Computed values

Formula & Symmetry & Case & Theory & Remark & Result \\
\hline
Co$_{5}$Ag$_{2}$Cu & P3m1 & Au replacing Ag (Au$_{\mathrm{Ag}}$) (next to 6 Ag and 6 Co), 12.5% Au-doped & PBEsol & - & a 2.592 Å; unit-cell edge length c 16.87 Å; ⟨d⟩ from the doped site to its 12 NNs 2.660 Å; relative change in volume per atom 0.248 % \\
Cu3Au-type Ni$_{3}$Sn & - & Ta replacing Sn (Ta$_{\mathrm{Sn}}$), sublattice concentration 1/8 & MS-B86bl & doubtful: it includes the strain energy of another functional's geometry & ΔE$_{sub}$ -0.77 eV \\